First-principles data

- triclinic Zr3HfBa4S12 in #2: PET-OMAD-S (machine-learned potential) mixing energy relative to BaZrS3 and BaHfS3 in the Pnma structure -0.367 meV atom⁻¹